Computed values

| crystal | symmetry | functional | result |
|---|---|---|---|
| La3YSc4O12 | Pm | TASK | calculated band gap 5.27 eV |
| AlGePo | P-3m1 | r2SCAN+rVV10 | formation energy -0.15 eV/atom |